Computed values

DFT-r2SCAN predicts that TlGaMgSe₂Te₂ (space group C2) (+4.5% shear strain between [001] and [010]) has an energy relative to the unstrained cell of 3.794 meV/atom and a shear stress of 0.872 GPa. DFT-r2SCAN predicts that C (space group Fd-3m) (-1.2% uniaxial strain along [111]) has an energy relative to the unstrained cell of 3.353 meV/atom and a uniaxial stress, positive in tension of -15.31 GPa. DFT-PBEsol predicts that wurtzite ZnTe (space group P63mc) (+3% biaxial strain in the (11-20) plane, other dimensions held) has an energy relative to the unstrained cell of 17.39 meV/atom and a mean in-plane stress, positive in tension of 3.114 GPa. N12 predicts that CdHgSeTe (space group Pm) (+1.6% uniaxial strain along [001]) has an energy relative to the unstrained cell of 0.898 meV/atom and a uniaxial stress, positive in tension of 0.647 GPa. DFT-PBEsol predicts that SnGeSeTe (space group R3m) (-1.5% biaxial strain in the (0001) plane) has an energy relative to the unstrained cell of 3.274 meV/atom and a mean in-plane stress, positive in tension of -1.346 GPa. SOGGA11 gives GaIn₃As₃Sb (space group Pm) (+0.75% uniaxial strain along [001]) an energy relative to the unstrained cell of 0.247 meV/atom and a uniaxial stress, positive in tension of 0.414 GPa. SevenNet-l3i5 (machine-learned potential) predicts that In2Al3As3P2 (space group R3m) (+1% biaxial strain in the (0001) plane, other dimensions held) has an energy relative to the unstrained cell of 2.269 meV/atom and a mean in-plane stress, positive in tension of 1.439 GPa. PET-OMat-S+D3(BJ) (machine-learned potential) predicts that GaInSe₂ (space group P3m1) (+1.5% shear strain between [11-20] and [0001]) has an energy relative to the unstrained cell of 0.176 meV/atom and a shear stress of 0.142 GPa. rVV10 gives PoTeSe₄ (space group P2/m) (+5.4% shear strain between [100] and [010]) an energy relative to the unstrained cell of 6.301 meV/atom and a shear stress of 1.269 GPa. DFT-PBEsol predicts that AlAs (+1.5% biaxial strain in the (001) plane, other dimensions held) has an energy relative to the unstrained cell of 4.938 meV/atom and a mean in-plane stress, positive in tension of 2.288 GPa. r²SCAN+D3(BJ) predicts that 2H-WS₂ (space group P6₃/mmc) (-1% uniaxial strain along [1-100]) has an energy relative to the unstrained cell of 1.439 meV/atom and a uniaxial stress, positive in tension of -2.499 GPa. DFT-PBEsol gives SrAl2Te4 (space group P4/nbm) (-3% biaxial strain in the (110) plane, other dimensions held) an energy relative to the unstrained cell of 14.95 meV/atom and a mean in-plane stress, positive in tension of -2.713 GPa. DFT-PBEsol gives zinc-blende BeS (space group F-43m) (+1% biaxial strain in the (110) plane) an energy relative to the unstrained cell of 1.685 meV/atom and a mean in-plane stress, positive in tension of 2.156 GPa. DFT-r2SCAN gives TaRuSb (space group F-43m) (+1.2% uniaxial strain along [001]) an energy relative to the unstrained cell of 1.699 meV/atom and a uniaxial stress, positive in tension of 2.357 GPa. DFT-HSE06 predicts that NbCoNiAl (space group F-43m) (-1% uniaxial strain along [111]) (remark: doubtful) has an energy relative to the unstrained cell of 1.348 meV/atom and a uniaxial stress, positive in tension of -3.255 GPa. DFT-HSE06 predicts that HfFe₄Si₃ (space group P4/mmm) (-2% biaxial strain in the (001) plane) has an energy relative to the unstrained cell of 16.02 meV/atom and a mean in-plane stress, positive in tension of -11.74 GPa. rVV10 predicts that InSbGeTe₄ (space group R3m) (+1% biaxial strain in the (0001) plane) has an energy relative to the unstrained cell of 1.268 meV/atom and a mean in-plane stress, positive in tension of 0.629 GPa. PET-MAD-S 1.6 (machine-learned potential) gives Ge₅Si (space group I4̄m2) (+0.8% biaxial strain in the (001) plane) an energy relative to the unstrained cell of 0.975 meV/atom and a mean in-plane stress, positive in tension of 0.862 GPa. DFT-PBEsol predicts that δ-SnAu (-2.4% biaxial strain in the (0001) plane) (remark: doubtful) has an energy relative to the unstrained cell of 13.54 meV/atom. WC predicts that zinc-blende InP (space group F-43m) (+3.6% shear strain between [110] and [001]) has an energy relative to the unstrained cell of 4.415 meV/atom and a shear stress of 1.545 GPa. PET-OMAD-S+D3(BJ) (machine-learned potential) gives Ga₂InAl₂As₅ (space group Cm) (-2.4% biaxial strain in the (010) plane) an energy relative to the unstrained cell of 11.28 meV/atom and a mean in-plane stress, positive in tension of -3.289 GPa. DFT-PBEsol predicts that Al₂Ca₃As₄ (space group C2/c) (+2.4% biaxial strain in the (010) plane, other dimensions held) has an energy relative to the unstrained cell of 9.680 meV/atom and a mean in-plane stress, positive in tension of 2.532 GPa. PET-MAD-S 1.6 (machine-learned potential) gives In₃AlP₄ (space group P4̄3m) (-2% uniaxial strain along [111]) an energy relative to the unstrained cell of 3.372 meV/atom and a uniaxial stress, positive in tension of -2.227 GPa. DFT (LDA) gives delafossite InAgO₂ (space group R3̄m) (-1% uniaxial strain along [11-20]) an energy relative to the unstrained cell of 0.605 meV/atom and a uniaxial stress, positive in tension of -1.356 GPa. DFT-PBEsol gives SnZnCu₂S₄ (space group I4̄) (+3.6% biaxial strain in the (001) plane) an energy relative to the unstrained cell of 12.62 meV/atom and a mean in-plane stress, positive in tension of 2.824 GPa. DFT-PBEsol gives SrBa₃C₈ (space group C2) (+3.6% shear strain between [100] and [010]) an energy relative to the unstrained cell of 2.327 meV/atom and a shear stress of 0.954 GPa. GFN1-xTB (tight binding) predicts that Al₅P₄Sb (space group I4̄) (-3% biaxial strain in the (001) plane) has an energy relative to the unstrained cell of 12.86 meV/atom and a mean in-plane stress, positive in tension of -3.285 GPa. PET-OMAD-S+D3(BJ) (machine-learned potential) gives Mo₃WS₈ (space group P6̄m2) (+2.25% shear strain between [1-100] and [0001]) an energy relative to the unstrained cell of 0.643 meV/atom and a shear stress of 0.547 GPa. PET-OMAD-S (machine-learned potential) predicts that gahnite (Al₂ZnO₄) (-2.25% uniaxial strain along [110], other dimensions held) has an energy relative to the unstrained cell of 5.540 meV/atom and a uniaxial stress, positive in tension of -8.367 GPa. DFT-HSE06 predicts that Ga₄InAs₂Sb₃ (space group R3m) (+1.5% uniaxial strain along [0001], other dimensions held) has an energy relative to the unstrained cell of 2.260 meV/atom and a uniaxial stress, positive in tension of 1.717 GPa. MACE-MPA-0 (machine-learned potential) predicts that ZnBaTe₂O₇ (space group Ama2) (-3% biaxial strain in the (001) plane, other dimensions held) has an energy relative to the unstrained cell of 16.14 meV/atom and a mean in-plane stress, positive in tension of -6.213 GPa. r²SCAN+D4 predicts that hexagonal GaInO₃ (+0.75% shear strain between [0001] and [11-20]) has an energy relative to the unstrained cell of 0.206 meV/atom and a shear stress of 0.772 GPa.